compound  space group  functional  bulk modulus B0 [GPa]
ZrOSe  P213, No. 198  r2SCAN  133
TiSnS2  R-3m, No. 166  r2SCAN  64